1. ordered Zn0.5Cd0.5O (#123), at 12 GPa: PBEsol volumetric strain -6.210 %